DFT results

We ran r²SCAN on monoclinic ordered Ga₀.₂Al₀.₈As in Cm, no. 8 (-3% uniaxial strain along [001], other dimensions held) and found that its mean nearest-neighbour (NN) spacing is 2.415 Å, its shortest center-to-vertex distance in the As coordination polyhedron is 2.413 Å and its longest center-to-vertex distance in the As coordination polyhedron is 2.443 Å.
We ran WC on tetragonal Sr₂AlBiO₆ in P4/mmm, no. 123 and found that its calculated band gap is 0.00 eV.
We ran MACE-MPA-0 (machine-learned potential) on rhombohedral Li₂HCl in R3̄m, no. 166 (+3% uniaxial strain along [1-100]) and found that its E_strain is 0.590 meV/atom and its uniaxial stress σ (positive in tension) is 0.346 GPa.
When a sheet of HfZrS2Se2 is calculated with HSEsol, the ionization potential (IP) is 6.37 eV.
We ran GGA-PBEsol on La2FeVO6 in P4/mmm and found that its density of states within about 0.2 eV of the Fermi energy is 0.488 states/eV per atom, its near-EF spin polarization is 4.49 % and its max. atomic spin moment ms is 2.118 μB.
We ran MACE-MPA-0 (machine-learned potential) on rhombohedral FeAu₄ in R3̄m, no. 166 and found that its C44 is 19.26 GPa, its Poisson's ratio from the Hill-averaged bulk and shear moduli is 0.434, its longitudinal wave speed cL in a polycrystal is 3.047 km s⁻¹, its polycrystalline shear wave velocity is 1.043 km s⁻¹ and its Debye temperature from elastic wave velocities is 137.1 K.
When tetragonal ordered Ge₀.₅Si₂.₅N₄ in I4̄, no. 82 (+0.8% biaxial strain in the (001) plane) is calculated with GGA-PBEsol, the lattice parameter a is 6.552 Å, the lattice constant c is 6.488 Å, the ρ_calc is 3.876 g/cm3, the mean nearest-neighbour (NN) spacing is 1.754 Å, the shortest center-to-vertex distance in the Si coordination polyhedron is 1.738 Å and the longest center-to-vertex distance in the Si coordination polyhedron is 1.766 Å.
We ran r²SCAN+D3(BJ) on AlPTe4 in I222 and found that its enthalpy of formation is -0.06 eV/atom.
We ran SevenNet-l3i5 (machine-learned potential) on a two-dimensional crystal of NiBiSbTe₄ and found that its enthalpy of formation is -0.15 eV/atom.
We ran PBE+SOC on SnGeS2 in P21/m (remark: doubtful) and found that its electron band mass is 0.22 mₑ.
We ran GGA-PBEsol on tetragonal SrZnTaO₄ in I4mm, no. 107 (on the lattice of SrZnRuO4) and found that its density of states within about 0.2 eV of the Fermi energy is 0.292 states/eV per atom.
When yavapaiite-type BaGeP₂O₈ in C2/m, no. 12 (-3% uniaxial strain along [100]) is calculated with GGA-PBEsol (remark: doubtful), the mh* (harmonic average over directions) is 2.086 mₑ.
When orthorhombic CsFeS₂ in Immm, no. 71 is calculated with r²SCAN, the mh* (harmonic average over directions) is 1.329 mₑ and the max. atomic spin moment ms is 3.267 μB.
We ran MACE-MPA-0 (machine-learned potential) on Cd3HgTe4 in Cm (-1% biaxial strain in the (100) plane) and found that its V/N is 36.4 A^3/atom.
When monoclinic Mg₂ZnCl₆ in C2/m, no. 12 (+1% biaxial strain in the (100) plane) is calculated with PBE+D3(BJ), the static dielectric constant is 6.5.
When a two-dimensional crystal of HfSnTe₄ is calculated with r²SCAN (remark: doubtful: it includes the strain energy of another functional's geometry), the enthalpy of formation is -0.52 eV/atom.